First-principles data

| Compound | Case | Theory | Remark | Arrhenius activation energy E_a with the adsorbed state as initial state, T = 250 °C [eV] | log10 of the first-order pre-exponential factor for reaction of the adsorbed species in s⁻¹ at 250 °C | log10 of the first-order rate constant for reaction of the adsorbed species, in s⁻¹, at 250 °C | log10 of the back-reaction rate constant in s⁻¹ at 250 °C | log10 of the reactive sticking coefficient at 250 °C |
|---|---|---|---|---|---|---|---|---|
| pristine Mo(110) | reaction Al(iBu)3 → C12H26Al* + H* (by C-H scission; Al(iBu)3 = triisobutylaluminium) at a full inhibitor layer of butanethiol (bound by BuSH → C4H9S* + ½ H2; 5.9 per nm²), less one molecule per cell,, 1.54 nm² cell, gas at 10 Pa | transition-state theory on r2SCAN+rVV10 | not checked against measurements; an unconfirmed saddle; with estimated vibrations | 1.16 | 11.9 | 0.7 | 5.0 | -13.6 |